[r2SCAN ΔSCF on r2SCAN+rVV10 geometries] bare monoclinic HfO2(-111), surface Hf atom (bonded to H and 6 O; 0.9 Å below the adsorbate-free surface's top heavy atom) beside intact adsorbed SiH(NMe2)3, coverage 0.76 per nm² (remark: its lab check passed, but had no case like this; its calibration, in a metal, may not carry over; less sure for a transition metal in a compound): Hf 4f7/2 core-level binding energy (CLBE, from the surface's pre-adsorption vacuum level, aligned to one measured peak) = 21.24 eV